PBE predicts that ReCoB in Pnma has a bulk modulus B0 of 349 GPa.
PBE predicts that CsCrON in Imma has a largest local moment of 1.17 Bohr magnetons, a spontaneous magnetization of 0.00 T, an abs(P(EF)) of 0.0 % and a ferromagnetic stabilization energy relative to the lowest competing magnetic order of -41 meV per magnetic atom.
r²SCAN+U gives Ba2MnScO5 in Pmc21 a ΔE vs. competing phases of 18 meV per atom.
r2SCAN gives CaGd2N2 in P4/nmm a shear modulus G of 58 GPa and an elastic modulus of 139 GPa.
PBE+U gives SnVCl4 in I212121 a ΔHf of -1.39 eV atom⁻¹.
r2SCAN predicts that LiFe(CO3)2 in R-3 has a crystallographic density Dx of 3.29 g/cm^3 and a cohesive energy of the solid of 5.52 eV atom⁻¹.
r²SCAN+rVV10 gives CsYb2Br5 in I4/mcm a ΔHf of -2.16 eV atom⁻¹.
r2SCAN gives EuPt4In in F-43m a crystallographic density Dx of 15.59 g/cm^3, a ΔE vs. competing phases of 11 meV per atom, a cohesive energy of the solid of 5.33 eV atom⁻¹ and an electronic density of states at the Fermi level N(EF) of 0.58 per eV per atom.
r2SCAN predicts that TiPtCu in I4mm has a magnetic moment per atom of 0.00 Bohr magnetons per atom.
r²SCAN+U gives Hg2FeWO6 in P-1 a crystallographic density Dx of 6.32 g/cm^3 and a ΔE vs. competing phases of 100 meV per atom.
r2SCAN gives CaNiBN in P4/nmm a ΔHf of -0.98 eV atom⁻¹.
r2SCAN predicts that Rb2FeCrS4 in Fddd (remark: the magnetic order is undecided) has a largest local moment of 3.21 Bohr magnetons and a spontaneous magnetization of 0.00 T.
PBE+U gives Fe2OCl2 in Fddd a crystallographic density Dx of 3.71 g/cm^3.
r²SCAN+rVV10 predicts that CsBr2F in P-6m2 has a crystallographic density Dx of 3.36 g/cm^3, a ΔE vs. competing phases of 54 meV per atom and a cohesive energy of the solid of 2.62 eV atom⁻¹.
r2SCAN gives Cu2HfIn in Fm-3m a bulk modulus B0 of 137 GPa.
HSE06 gives Li2CuVS4 in I-4 a calculated minimum direct band gap of 1.80 eV.
r2SCAN predicts that U3P3S in Cc has a largest local moment of 2.13 Bohr magnetons, a spontaneous magnetization of 0.56 T, an abs(P(EF)) of 100 % and a ferromagnetic stabilization energy relative to the lowest competing magnetic order of 31 meV per magnetic atom.
r2SCAN predicts that CsNaSnO3 in Cmcm has a calculated minimum direct band gap of 2.55 eV.
r2SCAN gives GdScSi in I4/mmm a largest local moment of 7.32 Bohr magnetons, a spontaneous magnetization of 1.35 T, an abs(P(EF)) of 59 % and a ferromagnetic stabilization energy relative to the lowest competing magnetic order of 51 meV per magnetic atom.
PBE gives CoAl2CrO6 in R3 a crystallographic density Dx of 4.80 g/cm^3, a ΔE vs. competing phases of 36 meV per atom and a cohesive energy of the solid of 5.68 eV atom⁻¹.
PBE predicts that Sc2RhPt in Fm-3m has a magnetic moment per atom of 0.00 Bohr magnetons per atom.
r2SCAN predicts that LaMg2Ni9 in R-3m has a calculated band gap of 0.00 eV.
PBE gives LiCoAsO4 in Pc a calculated minimum direct band gap of 0.92 eV.
G0W0 from r²SCAN gives TaRhSn in F-43m (start: r²SCAN) a lowest direct r2SCAN+G0W0 bandgap of 1.81 eV and an energy difference between the lowest direct and fundamental quasiparticle gaps (G₀W₀, r²SCAN starting point) of 0.48 eV.
r2SCAN gives Li7N2Cl in R-3m an atomic volume of 11.8 Å³/atom.
r2SCAN predicts that LiLaSnP2 in C2/m has a crystallographic density Dx of 4.23 g/cm^3, a ΔE vs. competing phases of 28 meV per atom and a cohesive energy of the solid of 4.05 eV atom⁻¹.
r²SCAN+rVV10 gives ZrFe4P2 in P42/mnm a ΔHf of -0.64 eV atom⁻¹.
rev-vdW-DF2 gives SbNS2Cl6 in Immm a magnetic moment per atom of 0.00 Bohr magnetons per atom.
r2SCAN gives LiNi2Ga in Fm-3m a largest local moment of 0.20 Bohr magnetons, a spontaneous magnetization of 0.09 T, an abs(P(EF)) of 38 % and a ferromagnetic stabilization energy relative to the lowest competing magnetic order of 6 meV per magnetic atom.
r2SCAN predicts that HfVCN in P4/nmm has a bulk modulus B0 of 266 GPa.
r2SCAN predicts that YWN3 in Pna21 has an atomic volume of 12.0 Å³/atom.
r2SCAN gives ScNbGe in P4/nmm a largest local moment of 0.27 Bohr magnetons, a spontaneous magnetization of 0.13 T, an abs(P(EF)) of 27 % and a ferromagnetic stabilization energy relative to the lowest competing magnetic order of 5 meV per magnetic atom.